| Compound | Space group | System | Theory | Result |
|---|---|---|---|---|
| AgRa6S5 | #63 | - | r²SCAN+rVV10 | shear modulus G 19 GPa; tensile modulus 49 GPa |
| IrKS2 | #164 | (20-21) face | DFT-r2SCAN | surface formation energy 0.70 J m-2 |
| Ni3Rh2 | #71 | - | DFT-r2SCAN | volume 12.1 Å3/atom |
| Hf2Sb | #58 | - | DFT-r2SCAN | volume 22.4 Å3/atom |
| CsNb4O10 | #12 | - | DFT-r2SCAN | ΔE_f -2.77 eV per atom |
| B2O4Zn | #148 | - | DFT-r2SCAN | bulk modulus B 236 GPa |
| GaGe2Sb2TeTi3 | #115 | - | DFT-r2SCAN | ΔE_f -0.48 eV per atom |
| C3TaTi2 | #129 | (001) face, slab: large | DFT-r2SCAN | ΔE_H* (r2SCAN) 0.42 eV |